Computed values

Task: estimate the ωB97X-D3(BJ) result for the gas-phase abstraction WCl5 + H → WCl4 + HCl.
Answer: Hirshfeld charge on the W in the first product 0.48 e, H-Cl distance (new bond in the second product) 1.28 Å and H-Cl Mayer bond order (new bond in the second product) 0.99

Task: estimate the optB88-vdW//r²SCAN+rVV10 result for the reaction MoO2Cl2 → MoOCl2* + O* at a full inhibitor layer of HCOOH (bound by HCOOH → CHO2* + ½ H2; 7.2 per nm²) on Mo(110) (clean surface) (1.54 nm² periodic slab model) (remark: not checked against measurements).
Answer: reaction energy (from the separated reactants to the adsorbed products) -0.57 eV

Task: estimate the BEEF-vdW on rescaled rev-vdW-DF2 geometries result for the Al/Ni-terminated (110) face of NiAl with one molybdenum atom substituted at a top-layer aluminum site (remark: the same calculation in rev-vdW-DF2 missed its lab check on pure metals).
Answer: substitution energy (Mo taken from solid Mo, Al returned to solid Al) 2.38 eV and segregation energy (from the like site 4.2 Å deep, negative if this site is favored) 0.05 eV

Q: What does PBE0-D3(BJ)//ωB97X-D3(BJ) give for ion-pair production in the gas phase (e + MoFCl$_5$ → MoCl$_5$⁺ + F⁻ + e) (remark: not checked against measurements)?
A: The thermochemical threshold energy at 0 K is 8.66 eV.

Q: What does r²SCAN+rVV10 give for the etch step *IrF + *F → IrF2(g) (the Ir is an adatom, and takes F from the terrace) on Ir(111) with a terrace F coverage of 3.9 nm⁻² (in-plane supercell area: 1.02 nm2) (remark: the open-shell product is less sure)?
A: The zero-point correction to the reaction energy (to the separated products) is -0.02 eV.

Task: estimate the ωB97M-V//r²SCAN+rVV10 result for the ligand transfer O* + NbF5 → O-NbF4* + F*, which hands F to a top Hf atom (originally bonded to 6 O) on bare monoclinic HfO2(-111) (1.31 nm² cell) (remark: not checked against measurements; a higher saddle may lie on the way).
Answer: activation barrier (from the adsorbed state) 0.49 eV, transition-state energy (relative to the separated reactants) -3.09 eV and reverse barrier 0.40 eV

Q: What does rev-vdW-DF2 give for Mo adsorbed on the Si-terminated (112) surface of tetragonal MoSi$_2$ with 12.1 preadsorbed O atoms per nm² (periodic surface cell of 1.24 square nanometres) (remark: the surface itself rearranges; the layer rearranges into a higher form than its reference, and a lower one may exist; an adsorbed atom has sunk below the surface; the layer has a lower arrangement that the search missed; may include a further rebuilding of the surface)?
A: The net Bader charge on the adsorbate is 0.58 e, the work function change on adsorption is -0.02 eV and the highest harmonic wavenumber of the adsorbate is 253 cm-1.

Task: estimate the r²SCAN+rVV10 result for the reaction H(g) → H(surface) on (010) face of orthorhombic NiSi (Pnma, b shortest), initially bare, with hydrogen adsorbed at an areal density of 7.1 atoms nm⁻² (in-plane supercell area: 1.13 nm2) (remark: not checked against measurements; a rebuilt layer, which a real surface needn't reach; the starting surface has a lower form).
Answer: mean reaction energy (from zero up to this coverage) -2.88 eV

Q: What does ωB97X-D3(BJ) give for gaseous RuCpH⁺ (doublet, cation of: (cyclopentadienyl)hydridoruthenium)?
A: The zero-point energy is 2.520 eV.

Q: What does HSE06 on r²SCAN geometries give for a Ga atom (neighbours O at 1.85, 1.87 and 1.89 Å; H at 1.54 Å; nearest metal Ga at 3.02 Å; 1.54 Å from the defect) at interstitial H (charge -1; as H on metal; nearest metals Ga at 1.5 Å, Ga at 1.8 Å, Ga at 3.0 Å, Ga at 3.1 Å and Ga at 3.2 Å) in amorphous Ga-Zn-O with Ga:Zn = 5:1 (remark: such values missed their lab check; a learned potential made the glass; usually not the lowest form at this charge)?
A: The quadrupole coupling C_Q of ⁷¹Ga is -16.4 MHz and the field-gradient asymmetry η is 0.32.

Task: estimate the r2SCAN meta-GGA result for interfacial P in coherently matched Rh(111)/Ru(0001) (1 solute per 0.75 nm², 1:1 surface unit cell match, twist angle 0°, Ru strain -0.6% and -0.6%) (remark: this method missed its lab check; an idealized interface, with no sites tried inside the Ru; the host has moments that may be an artifact; the conductor would break within itself first).
Answer: Rice-Wang change in the work of separation per solute atom (negative if embrittling) (solute on the Ru fracture surface) -1.79 eV and change in the work of separation per area (solute on the Ru fracture surface) -0.38 J/m²

Q: What does CCSD(T)//ωB97X-D3(BJ) give for the gas-phase dissociation PHMe2 → PMe2 + H (remark: not checked against measurements)?
A: The bond dissociation energy at 0 K is 3.38 eV.